PBE0@PBE run on CdHg2Zn5Se8 [Pm], on the lattice of CdHg2Zn5S8 finished: calculated min. direct gap = 2.451 eV